Calculated properties

Compound & Symmetry & System & Method & Remark & Result \\
\hline
a-SiO$_2$ with an OH site density of 4.1 sites/nm² & - & triethylaluminium adsorbed on a full inhibitor layer of (dimethylamino)trimethylsilane (bound by SiMe3(NMe2) + H* → SiC3H9* + C2H7N; 2.8 per nm²), less one molecule per cell,, 1.45 nm² surface unit cell, gas-phase pressure of 10 Pa & transition-state theory on ωB97M-V//r2SCAN+rVV10 & not checked against measurements; one patch of a glass that a learned potential made; the slab has a lower form; with estimated vibrations & log10 of the equilibrium fractional coverage by the intact molecule, ignoring reactions (250 °C) -4.5 \\
clean Ru(0001) surface & - & reaction Ru(cymene)(chd) → C16H21Ru* + H* (by C-H scission; Ru(cymene)(chd) = (1,3-cyclohexadiene)(p-cymene)ruthenium), 1.01 nm² surface unit cell, gas-phase pressure of 10 Pa & transition-state theory on r2SCAN+rVV10 & this method missed its lab check on sticking probabilities; a higher saddle may lie on the way; assumes that the H is carried off; crowded by its periodic images; the adsorbed molecule has a nearly broken bond; with estimated vibrations & log10 of the net rate per site in s⁻¹, ignoring competing reactions (150 °C) 2.4; log10 of the net rate per site in s⁻¹, ignoring competing reactions (250 °C) 3.9; log10 of the net rate per site in s⁻¹, ignoring competing reactions (350 °C) 4.1; log10 of the net rate per site in s⁻¹, ignoring competing reactions (450 °C) 4.0 \\
the reaction CH3C(O)CHCCH2* + O* → CH3C(O)CHCCH* + OH* on Mo(321) & - & - & RPBE//rev-vdW-DF2 & not checked against measurements & reaction energy (each species adsorbed separately) -0.60 eV \\
an isolated pair of neutral Cu and Ga atoms & - & lowest electronic state found, head-on collision, by centre-of-mass energy & scalar-relativistic MP2 & not checked against measurements & distance of closest approach (at 1 eV) 1.711 Å; distance of closest approach (at 3 eV) 1.619 Å; distance of closest approach (at 10 eV) 1.444 Å; distance of closest approach (at 30 eV) 1.233 Å \\
NNb$_2$ & P-31m & copper diffusing by the vacancy mechanism, substituting for Nb, as a complex with a vacant Nb site & RPBE on r2SCAN geometries & the same calculation in r2SCAN missed its lab check & activation energy of diffusion at a fixed vacancy concentration 2.54 eV \\
an SnS-type monolayer of SnSe & - & at +2% strain along the zigzag axis with the other axis held, relaxed from a polar start & PBEsol & not checked against measurements; the polar form is unstable; another form is lower than the polar one & 2D stress along the armchair axis (positive if tensile) 0.49 N/m; 2D stress along the zigzag axis (positive if tensile) 0.98 N/m \\
a-In–Ga–Zn–O with cation ratio In:Ga:Zn = 1:2:1 & - & O atom (of those within 4 Å) whose 1s level changes most at an O vacancy (charge 0) & LAK on r2SCAN geometries & such values missed their lab check; a learned potential made the glass; some sites include a lasting rearrangement of the glass & size of the quadrupole coupling C_Q of ¹⁷O (mean over 16 sites) 4.53 MHz; size of the quadrupole coupling C_Q of ¹⁷O (lowest of 16 sites) 2.32 MHz; size of the quadrupole coupling C_Q of ¹⁷O (highest of 16 sites) 5.83 MHz; scatter (1σ) of the size of the quadrupole coupling C_Q of ¹⁷O (over 16 sites) 1.16 MHz; size of the quadrupole coupling C_Q of ¹⁷O (mean over the 4 sites where it's bonded to 2 Ga and 1 Zn) 5.28 MHz; size of the quadrupole coupling C_Q of ¹⁷O (mean over the 4 sites where it's bonded to 1 In, 1 Ga and 1 Zn) 4.36 MHz \\
transition state of the gas-phase reaction Ru(C2H5)Cp(CO)2 + SiH(OSiH3)3 → Ru(Si(OSiH3)3)Cp(CO)2 + C2H6 & - & singlet path; second reactant: a molecular model of a hydride; surface modeled: silica & ωB97X-D3(BJ) & - & H-C distance (forming bond) 1.55 Å; H-C Mayer bond order (forming bond) 0.28 \\